DFT results

With HSE06, we obtain for melt-quenched amorphous Si0.61Mg0.39O0.926N0.456 (remark: a learned potential made the glass) a calculated E_gap (incl. tail states) of 4.34 eV.